We ran PBEsol on ordered Hf0.5Zr0.25Ti0.25S2 (space group P-42m) (remark: without LO-TO splitting) and found that its highest zone-center phonon is 384 cm⁻¹.
We ran vdW-DF-cx on BiSb3Se2Te4 (space group Cm) and found that its volume is 31.6 Å³ per atom.